First-principles data

HSE06 hybrid DFT gives the neutral Hf_Sc defect in Hf3Sc2YN6 (space group C2/m) (36-atom cell, from the pure elements) (remark: doubtful: it includes the strain energy of another functional's geometry) a ΔE_f of 0.79 eV.
r2SCAN+SOC predicts that the neutral N_C defect in Nb4Hf2CN5 (space group P3m1) (48-atom cell, from the pure elements) (remark: doubtful: it includes the strain energy of another functional's geometry) has a ΔE_f of -1.64 eV.
GGA-PBEsol predicts that a neutral Ca interstitial in Ca2Zn7Al (space group P-4m2) (30-atom cell, from the pure elements) (remark: doubtful) has a ΔE_f of 1.70 eV.
BEEF-vdW gives the neutral V_Ca defect in Ga3Zn4Ca2Si (space group P-4m2) (30-atom cell, from the pure elements) (remark: doubtful: it includes the strain energy of another functional's geometry) a ΔE_f of 2.72 eV.